DFT results

Calculations on Hf<sub>2</sub>N<sub>2</sub>S (P-3m1) with HSE06 with spin-orbit coupling yield a difference between the direct and fundamental band gaps (HSE06+SOC) of 1.24 eV and a SOC-induced band gap narrowing (HSE06) of 0.00 eV. With HSE06 with spin-orbit coupling, we obtain for KNaBi<sub>2</sub>Te<sub>4</sub> (R-3m) a difference between the direct and fundamental band gaps (HSE06+SOC) of 0.14 eV and a SOC-induced band gap narrowing (HSE06) of 0.85 eV. Calculations on anti-Ruddlesden-Popper Sr<sub>4</sub>Sb<sub>2</sub>O (I4/mmm) with HSE06 with spin-orbit coupling yield a difference between the direct and fundamental band gaps (HSE06+SOC) of 0.14 eV and a SOC-induced band gap narrowing (HSE06) of 0.19 eV. Calculations on SrSnAs<sub>2</sub> (C2/c) with HSE06 with spin-orbit coupling yield a difference between the direct and fundamental band gaps (HSE06+SOC) of 0.00 eV and a SOC-induced band gap narrowing (HSE06) of 0.06 eV. Calculations on LuZr<sub>2</sub>NiPt<sub>2</sub>Sn<sub>2</sub>Bi (C222<sub>1</sub>) with HSE06 with spin-orbit coupling yield a difference between the direct and fundamental band gaps (HSE06+SOC) of 0.05 eV and a SOC-induced band gap narrowing (HSE06) of 0.09 eV. Calculations on Bi<sub>2</sub>Se<sub>2</sub>S (R-3m) with HSE06 with spin-orbit coupling yield a difference between the direct and fundamental band gaps (HSE06+SOC) of 0.00 eV and a SOC-induced band gap narrowing (HSE06) of 0.68 eV. Calculations on LiYMgSe3 (C2/m) with HSE06 with spin-orbit coupling yield a difference between the direct and fundamental band gaps (HSE06+SOC) of 0.45 eV and a SOC-induced band gap narrowing (HSE06) of 0.12 eV. With HSE06 with spin-orbit coupling, we obtain for Ac<sub>4</sub>AsP<sub>3</sub> (Pm-3m) a difference between the direct and fundamental band gaps (HSE06+SOC) of 0.00 eV and a SOC-induced band gap narrowing (HSE06) of 0.15 eV. With HSE06 with spin-orbit coupling, we obtain for CuBe<sub>2</sub>GaTe<sub>4</sub> (I-42m) a difference between the direct and fundamental band gaps (HSE06+SOC) of 0.72 eV and a SOC-induced band gap narrowing (HSE06) of 0.26 eV. Calculations on HgB<sub>4</sub>As<sub>4</sub>S (I-4) with HSE06 with spin-orbit coupling yield a difference between the direct and fundamental band gaps (HSE06+SOC) of 0.45 eV and a SOC-induced band gap narrowing (HSE06) of 0.12 eV. With HSE06 with spin-orbit coupling, we obtain for ScWN<sub>3</sub> (R3c) a difference between the direct and fundamental band gaps (HSE06+SOC) of 0.03 eV and a SOC-induced band gap narrowing (HSE06) of 0.11 eV. Calculations on tin monoarsenide (C2/m) with HSE06 with spin-orbit coupling yield a difference between the direct and fundamental band gaps (HSE06+SOC) of 0.00 eV and a SOC-induced band gap narrowing (HSE06) of 0.01 eV. With HSE06 with spin-orbit coupling, we obtain for HgBe2Te3 (I-4m2) a difference between the direct and fundamental band gaps (HSE06+SOC) of 0.06 eV and a SOC-induced band gap narrowing (HSE06) of 0.31 eV. With HSE06 with spin-orbit coupling, we obtain for Ag<sub>2</sub>ZnSiTe<sub>4</sub> (I-4) a difference between the direct and fundamental band gaps (HSE06+SOC) of 0.00 eV and a SOC-induced band gap narrowing (HSE06) of 0.22 eV. Calculations on AgAu<sub>2</sub>TaTe<sub>4</sub> (P4/n) with HSE06 with spin-orbit coupling yield a difference between the direct and fundamental band gaps (HSE06+SOC) of 0.00 eV and a SOC-induced band gap narrowing (HSE06) of 0.02 eV. With HSE06 with spin-orbit coupling, we obtain for sodium bismuth disulfide (Fdd2) a difference between the direct and fundamental band gaps (HSE06+SOC) of 0.06 eV and a SOC-induced band gap narrowing (HSE06) of 0.70 eV. Calculations on KNa3Li2Sb2 (R-3m) with HSE06 with spin-orbit coupling yield a difference between the direct and fundamental band gaps (HSE06+SOC) of 0.00 eV and a SOC-induced band gap narrowing (HSE06) of 0.20 eV. With HSE06 with spin-orbit coupling, we obtain for Cs3CaSn2Br9 (Ima2) a difference between the direct and fundamental band gaps (HSE06+SOC) of 0.00 eV and a SOC-induced band gap narrowing (HSE06) of 0.26 eV. With HSE06 with spin-orbit coupling, we obtain for CsTh2P3 (P-3m1) a difference between the direct and fundamental band gaps (HSE06+SOC) of 0.00 eV and a SOC-induced band gap narrowing (HSE06) of 0.03 eV. With HSE06 with spin-orbit coupling, we obtain for Ba<sub>5</sub>BeB<sub>2</sub>N<sub>6</sub> (P4/mmm) a difference between the direct and fundamental band gaps (HSE06+SOC) of 0.00 eV and a SOC-induced band gap narrowing (HSE06) of 0.01 eV. Calculations on Bi<sub>4</sub>MgS<sub>7</sub> (P-3m1) with HSE06 with spin-orbit coupling yield a difference between the direct and fundamental band gaps (HSE06+SOC) of 0.00 eV and a SOC-induced band gap narrowing (HSE06) of 0.67 eV. With HSE06 with spin-orbit coupling, we obtain for In3Al7Sb10 (C222) a difference between the direct and fundamental band gaps (HSE06+SOC) of 0.06 eV and a SOC-induced band gap narrowing (HSE06) of 0.22 eV. With HSE06 with spin-orbit coupling, we obtain for Ag<sub>2</sub>CdGeSe<sub>4</sub> (Pmn2<sub>1</sub>) a difference between the direct and fundamental band gaps (HSE06+SOC) of 0.00 eV and a SOC-induced band gap narrowing (HSE06) of 0.04 eV.